[rev-vdW-DF2] Al2TeSe (P63mc): atomic volume = 28.3 Å³/atom
[GGA-PBEsol] NiAg2Cu4 (R3m), at 15 GPa: DOS within ~0.2 eV of EF = 0.416 states/eV per atom, largest local spin magnetic moment μ_spin = 0.000 μ_B
[RPA@r2SCAN] In2B2N3As (#44): formation energy from the elements = 0.13 eV per atom
[DFT-LDA] C20H17N3O3 (P1) (remark: doubtful): CBM effective mass = 4.35 m_e
[r2SCAN meta-GGA] Lu6Cu2ZnAg3 (#107): calculated electronic band gap = 0.00 eV
[DFT-LDA] TiCoCuNi (#216): atomic volume = 11.3 Å³/atom
[mBJ] ordered ZnS0.75Te0.125Se0.125 (#6): CBM effective mass = 0.25 m_e
[r2SCAN meta-GGA] CaPbSn2O6 (#25): distance from O to its farthest first-shell neighbor = 2.116 Å
[DFT-LDA] Ge2H2Cl4 (P21/c): orientationally averaged effective hole mass (harmonic average) = 1.735 m_e
[HSE06 hybrid DFT] Mg2SiO4 (#164), biaxial ε∥ = -1.6%, (0001) plane: out-of-plane strain normal to (0001) = 0.588 %
[AM05] In4PSb3 (I-42m): Hill shear modulus = 23.32 GPa, Young's modulus (Voigt–Reuss–Hill average) = 59.79 GPa, second-order elastic constant C11 = 66.97 GPa, second-order elastic constant C12 = 34.61 GPa, second-order elastic constant C13 = 35.17 GPa, second-order elastic constant C33 = 67.05 GPa
[GGA-PBEsol] PdPt2 (#12): DOS within ~0.2 eV of EF = 1.784 states/eV per atom